| crystal | space group | system | theory | onset of strong absorption (10 per μm) [eV] | reflectance at 589 nm [%] | refractive index at 589 nm | extinction coefficient at 589 nm | refractive index at 193 nm | extinction coefficient at 193 nm | observed |
|---|---|---|---|---|---|---|---|---|---|---|
| Zn5HgSe3Te3 | P3m1, No. 156 | - | r2SCAN meta-GGA | 2.800 | 25.04 | 2.984 | 0.226 | 1.939 | 2.215 | - |
| Ge2C3 | C2/m, No. 12 | - | HSE06 hybrid DFT | 3.031 | 28.46 | 3.286 | 0.059 | 3.160 | 2.277 | - |
| calcium bismuth oxide Ca5Bi2O2 | P4/mmm, No. 123 | (001) biaxial strain, ε = +1.2% | GW (G₀W₀@HSE06) | 2.670 | 24.07 | 2.926 | 0.007 | 1.380 | 2.228 | - |
| Hg2Zn2SeTe3 | P-4m2, No. 115 | - | HSE06 hybrid DFT | 2.124 | 27.77 | 3.154 | 0.460 | 1.854 | 1.921 | - |
| hexagonal WSi2 | - | -1% [0001] uniaxial strain | r2SCAN meta-GGA | 1.267 | 54.23 | 5.713 | 2.205 | 2.603 | 3.598 | unstrained WSi2 (C11b, I4/mmm): refractive index 1.159 (single crystal, at 193.7 nm, in the basal plane, reflectivity and ellipsometry) |
| MoPF6 | R-3 | - | GGA-PBEsol | 3.192 | 14.80 | 2.178 | 0.355 | 1.853 | 0.170 | - |
| copper zinc tin sulfide Cu2ZnSnS4 | Pmn21, No. 31 | - | r2SCAN meta-GGA | 1.878 | 26.18 | 2.942 | 0.634 | 2.428 | 1.637 | Cu2ZnSnS4 (I-4): refractive index 2.817 (at 590.4 nm, 300 K, spectroscopic ellipsometry) |
| ordered Al0.75Ga0.25O | C2, No. 5 | (001) biaxial strain, ε = +1% | HSE12 | 4.014 | 11.00 | 1.993 | 0.000 | 1.895 | 0.780 | - |